Simulation summary

Within r²SCAN, ScGa3S6 in P31 is found to have a volumetric mass density of 3.24 g/cm3, an energy above the convex hull of competing phases of 64 meV/atom and an energy of cohesion of 4.12 eV/atom.
full-Heusler SnMnCo2 was studied in r²SCAN, where its volumetric mass density equals 9.17 g/cm3 and its Fermi-level density of states equals 0.39 per eV per atom.
Within r²SCAN+U, MnS in P63/mmc, #194 is found to have a volumetric mass density of 4.07 g/cm3 and an energy above the convex hull of competing phases of 34 meV/atom. In experiments on MnS (α, cubic, Fm-3m), the density is 4 g/cm³ (298 K).
Within r²SCAN, Zn2Pd5Y in I4/mmm, #139 is found to have a volumetric mass density of 9.96 g/cm3, an energy above the convex hull of competing phases of 8 meV/atom, an energy of cohesion of 4.17 eV/atom and a Fermi-level density of states of 0.31 per eV per atom.
Within r²SCAN, Mg4P6N12Te in R3m, #160 is found to have a volumetric mass density of 3.19 g/cm3, an energy above the convex hull of competing phases of 37 meV/atom and an energy of cohesion of 4.70 eV/atom.
Within r²SCAN+rVV10, Bi5Y6Te7 in Pmm2, #25 is found to have a volumetric mass density of 7.76 g/cm3, an energy above the convex hull of competing phases of 104 meV/atom, an energy of cohesion of 4.29 eV/atom and a Fermi-level density of states of 0.35 per eV per atom.
Within r²SCAN+U, Cu2BiO4 in P2/m, #10 is found to have a volumetric mass density of 6.74 g/cm3 and an energy above the convex hull of competing phases of 223 meV/atom.
Within r²SCAN+rVV10, CsAgSe in P4/nmm is found to have a volumetric mass density of 5.94 g/cm3, an energy above the convex hull of competing phases of 27 meV/atom and an energy of cohesion of 3.00 eV/atom.
WMoO6 in Fm-3m was studied in r²SCAN+U, where its volumetric mass density equals 5.72 g/cm3 and its energy above the convex hull of competing phases equals 77 meV/atom.
NbTi2BiK2O9 in Pmm2, #25 was studied in r²SCAN, where its volumetric mass density equals 5.36 g/cm3, its energy above the convex hull of competing phases equals 4 meV/atom and its energy of cohesion equals 5.73 eV/atom.
Within r²SCAN+rVV10, TmCuTe2 in P3m1 is found to have a volumetric mass density of 7.48 g/cm3 and an energy above the convex hull of competing phases of 32 meV/atom.
Within r²SCAN, LaNb3O8 in Amm2 is found to have a volumetric mass density of 5.67 g/cm3, an energy above the convex hull of competing phases of 61 meV/atom, an energy of cohesion of 6.88 eV/atom and a Fermi-level density of states of 0.11 per eV per atom.
Ti4Cu3CaO12 in Im-3, #204 was studied in r²SCAN+U, where its volumetric mass density equals 5.04 g/cm3 and its energy above the convex hull of competing phases equals 1 meV/atom.
Within r²SCAN, Ba4PbBi3O12 in R-3 is found to have a volumetric mass density of 7.98 g/cm3, an energy above the convex hull of competing phases of 6 meV/atom, an energy of cohesion of 4.57 eV/atom and a Fermi-level density of states of 0.10 per eV per atom.
Within r²SCAN, ZnCa2Sb2 in Pm, #6 is found to have a volumetric mass density of 4.65 g/cm3, an energy above the convex hull of competing phases of 6 meV/atom, an energy of cohesion of 3.10 eV/atom and a Fermi-level density of states of 0.04 per eV per atom.
CaSb2O4 in P42/mbc, #135 was studied in r²SCAN, where its volumetric mass density equals 4.40 g/cm3, its energy above the convex hull of competing phases equals 52 meV/atom and its energy of cohesion equals 4.62 eV/atom.
InCdPS in P3m1, #156 was studied in r²SCAN, where its volumetric mass density equals 4.70 g/cm3, its energy above the convex hull of competing phases equals 12 meV/atom and its energy of cohesion equals 3.03 eV/atom.
Hf8C3N4 in C2/m, #12 was studied in r²SCAN, where its volumetric mass density equals 13.20 g/cm3, its energy above the convex hull of competing phases equals 25 meV/atom, its energy of cohesion equals 7.70 eV/atom and its Fermi-level density of states equals 0.18 per eV per atom.
Within r²SCAN, ZnMg2Li3As3 in Imm2, #44 is found to have a volumetric mass density of 3.54 g/cm3, an energy above the convex hull of competing phases of 11 meV/atom and an energy of cohesion of 2.82 eV/atom.
CuCaO2 in Cmcm, #63 was studied in r²SCAN+U, where its volumetric mass density equals 4.51 g/cm3 and its energy above the convex hull of competing phases equals 18 meV/atom.
BeZrBC in P-3m1, #164 was studied in r²SCAN, where its volumetric mass density equals 5.24 g/cm3, its energy above the convex hull of competing phases equals 86 meV/atom, its energy of cohesion equals 6.50 eV/atom and its Fermi-level density of states equals 0.25 per eV per atom.
B4As3P in Pmn21, #31 was studied in r²SCAN, where its volumetric mass density equals 4.72 g/cm3, its energy above the convex hull of competing phases equals 35 meV/atom and its energy of cohesion equals 4.78 eV/atom.
Within r²SCAN, Os4Ni2Sc3 in C2/m, #12 is found to have a volumetric mass density of 12.04 g/cm3, an energy above the convex hull of competing phases of 5 meV/atom, an energy of cohesion of 6.43 eV/atom and a Fermi-level density of states of 0.59 per eV per atom.
Within r²SCAN, Ta2Hf3C5 in Immm, #71 is found to have a volumetric mass density of 13.41 g/cm3, an energy above the convex hull of competing phases of 11 meV/atom, an energy of cohesion of 8.26 eV/atom and a Fermi-level density of states of 0.23 per eV per atom.
Within r²SCAN, SrC6Br in P-6m2 is found to have a volumetric mass density of 3.24 g/cm3, an energy above the convex hull of competing phases of 28 meV/atom, an energy of cohesion of 6.56 eV/atom and a Fermi-level density of states of 0.08 per eV per atom.
Within r²SCAN, Pt3PbO7 in R-3, #148 is found to have a volumetric mass density of 8.97 g/cm3, an energy above the convex hull of competing phases of 49 meV/atom and an energy of cohesion of 4.34 eV/atom.
Zn2Ag2GeSiTe6 in P21, #4 was studied in r²SCAN, where its volumetric mass density equals 5.38 g/cm3, its energy above the convex hull of competing phases equals 38 meV/atom and its energy of cohesion equals 2.79 eV/atom.
CrAlP2O2N4 in Pmc21, #26 was studied in r²SCAN, where its volumetric mass density equals 4.18 g/cm3, its energy above the convex hull of competing phases equals 0 meV/atom and its energy of cohesion equals 5.25 eV/atom.
Within r²SCAN+rVV10, SiO(SeO3) in C2/m is found to have a volumetric mass density of 3.24 g/cm3, an energy above the convex hull of competing phases of 82 meV/atom and an energy of cohesion of 4.95 eV/atom.
GaAgMg in Pnma, #62 was studied in r²SCAN, where its volumetric mass density equals 6.23 g/cm3, its energy above the convex hull of competing phases equals 19 meV/atom, its energy of cohesion equals 2.61 eV/atom and its Fermi-level density of states equals 0.23 per eV per atom.
Within r²SCAN, Mg2Si2As3P in C2 is found to have a volumetric mass density of 3.29 g/cm3, an energy above the convex hull of competing phases of 2 meV/atom and an energy of cohesion of 3.54 eV/atom.
AgCdBeInTe4 in I-4 was studied in r²SCAN, where its volumetric mass density equals 5.72 g/cm3, its energy above the convex hull of competing phases equals 31 meV/atom and its energy of cohesion equals 2.82 eV/atom.